## Cl-decorated (20-23) grain boundary of Ru (interstitial site no. 1)
PET-MAD (a learned potential) results
energy of segregation per defect: -1.90 eV
interfacial energy of the grain boundary: 0.511 J m-2
excess free volume: 0.665 angstrom

## Mo Σ13(320) GB + S_i (site 1) + C_i (site 2)
PET-MAD (a learned potential) results
energy of segregation per defect: -2.05 eV
excess free volume: 0.504 angstrom

## Σ27(115) grain boundary in Cu with C at interstitial site 2
PET-MAD (a learned potential) results
energy of segregation per defect: 0.143 eV
excess free volume: 0.493 angstrom

## a Σ7(123) grain boundary in W with O in hole 1 and F in hole 3, in a 2-fold cell
PET-MAD (a learned potential) results
energy of segregation per defect: -3.72 eV
excess free volume: 0.646 angstrom

## Σ17(410) grain boundary in Cu with O at interstitial site 1
r2SCAN (our DFT code, relaxing) results
energy of segregation per defect: -1.19 eV
interfacial energy of the grain boundary: 0.28 J m-2
excess free volume: 0.562 angstrom
grain boundary specific resistivity: 0.6311 fΩ m²

## Σ17(530) grain boundary in W with Cl in hole 1 and Cl for its tight atom
PET-MAD (a learned potential) results
energy of segregation per defect: -3.36 eV
interfacial energy of the grain boundary: -1.21 J m-2
excess free volume: 1.48 angstrom

## Σ3(111) grain boundary in Cu with C at interstitial site 1 and substitutional O at the loose site, in a 2-fold supercell
PET-MAD (a learned potential) results
energy of segregation per defect: -0.628 eV
interfacial energy of the grain boundary: -1.79 J m-2
excess free volume: 1.42 angstrom

## Σ27(115) CSL boundary in copper with S substituted for the tightly packed Cu atom
PET-MAD (a learned potential) results
energy of segregation per defect: -0.0883 eV
excess free volume: 1.32 angstrom

## a Σ11(113) grain boundary in Rh with Si in hole 1
r2SCAN (VASP, on a learned potential's structure, mesh ang: 32) results
energy of segregation per defect: -0.347 eV
interfacial energy of the grain boundary: 0.0162 J m-2

## a (10-11) grain boundary in Ru with C in hole 1 and O in hole 2
r²SCAN results
energy of segregation per defect: -0.916 eV
interfacial energy of the grain boundary: -1.65 J m-2
excess free volume: 0.920 angstrom
grain boundary specific resistivity: 1.397 fΩ m²

## a (10-12) grain boundary in Ru with C in hole 2 and C in hole 3
PET-MAD (a learned potential) results
energy of segregation per defect: -0.469 eV
interfacial energy of the grain boundary: -0.136 J m-2
excess free volume: 0.770 angstrom

## 2-fold supercell of the molybdenum Σ3(112) grain boundary containing interstitial carbon at position 1
r²SCAN results
energy of segregation per defect: -1.56 eV
excess free volume: 0.327 angstrom
grain boundary specific resistivity: 0.7852 fΩ m²

## Σ11(113) grain boundary in Cu with vacancies at both the loose site and the tight site
PET-MAD (a learned potential) results
energy of segregation per defect: -1.19 eV
interfacial energy of the grain boundary: 0.344 J m-2
excess free volume: 0.150 angstrom

## Ir Σ3(111) GB with interstitial C at site 1
r2SCAN (our DFT code, relaxing) results
energy of segregation per defect: -0.335 eV
interfacial energy of the grain boundary: -0.65 J m-2
excess free volume: 0.909 angstrom

## a Σ5(210) grain boundary in Ir with B in hole 1
r²SCAN results
energy of segregation per defect: -1.74 eV
interfacial energy of the grain boundary: -0.0624 J m-2
excess free volume: 0.567 angstrom
grain boundary specific resistivity: 0.4883 fΩ m²

## Σ = 9 (221) CSL boundary in rhodium whose interstitial voids 1 and 2 are occupied by Cl and Si respectively
LDA (Quantum ESPRESSO, on a learned potential's structure) results
energy of segregation per defect: -1.39 eV

## a Σ11(113) grain boundary in Rh with C in hole 1
r2SCAN (our DFT code, relaxing) results
energy of segregation per defect: -0.0424 eV
interfacial energy of the grain boundary: 0.431 J m-2
excess free volume: 0.518 angstrom
grain boundary specific resistivity: 0.4291 fΩ m²

## a Σ13(134) grain boundary in Mo with its roomy atom taken out
PET-MAD (a learned potential) results
energy of segregation per defect: -2.13 eV
excess free volume: 0.193 angstrom

## a (20-21) grain boundary in Ru with S in hole 1 and O in hole 3
PET-MAD (a learned potential) results
energy of segregation per defect: -0.953 eV
interfacial energy of the grain boundary: -0.45 J m-2
excess free volume: 0.824 angstrom

## H-decorated Ir Σ3(111) grain boundary (interstices 2 and 3 both occupied, 2-fold cell)
r²SCAN results
energy of segregation per defect: -0.448 eV
interfacial energy of the grain boundary: -0.946 J m-2
excess free volume: 0.604 angstrom

## 2× Rh Σ5(210) grain-boundary supercell with P inserted interstitially at site 1
LDA (VASP, on a learned potential's structure) results
energy of segregation per defect: -2.13 eV
interfacial energy of the grain boundary: 0.651 J m-2

## Σ27(115) CSL boundary in cobalt with B substituted for the tightly packed Co atom
r²SCAN results
energy of segregation per defect: -1.76 eV
excess free volume: 0.386 angstrom

## a (11-21) grain boundary in Ru with C in hole 1 and B in hole 2
PET-MAD (a learned potential, grain ang: 18, relaxed ang: 13) results
energy of segregation per defect: -0.192 eV
interfacial energy of the grain boundary: 0.379 J m-2
excess free volume: 0.600 angstrom

## a (10-12) grain boundary in Ru with O in hole 1 and O in hole 2
PET-MAD (a learned potential) results
energy of segregation per defect: -1.40 eV
interfacial energy of the grain boundary: -1.88 J m-2
excess free volume: 1.22 angstrom